{"compound": "one N atom replacing O in the vicinity of the bixbyite-type In2O3(001)/amorphous Al2O3 interface", "system": "2.5 Å deep in bixbyite-phase In2O3, relative to interface 1", "method": "HISS", "remark": "one site in one model; the same calculation in HSE06 missed its lab check", "EV-referenced ε(+3/0) of bixbyite In2O3 [eV]": 2.07, "EV-referenced ε(0/-1) of bixbyite In2O3 [eV]": 2.50}